Computed values

Formula	Symmetry	Functional	Result
Zr4TaGa2C3	R3m	PBE	average volume per atom 15.8 A^3/atom
Ba2MgB6O12	R-3m, no. 166	G0W0@r2SCAN	calculated Eg,dir − Eg (G0W0, no excitonic effects) 0.26 eV
Li2SiTeO6	C2, no. 5	r2SCAN	D_calc 4.35 g cm⁻³; cohesive energy 4.76 eV per atom
Li5TlS4	Pmm2, no. 25	r2SCAN	net spin moment 0.00 μB per atom